bare NiAl(110) surface, surface Al atom (bonded to 6 Ni and 2 Al, and to F of the adsorbate; 0.3 Å above the adsorbate-free surface's top heavy atom) beside adsorbed atomic F, coverage 1.08 × 10¹⁴ cm⁻² by r2SCAN+rVV10 → shortest bond length Al-Ni 2.55 Å, longest bond length Al-Ni 2.71 Å, bond length Al-Al 2.90 Å, bond length Al-F (to the adsorbate) 1.68 Å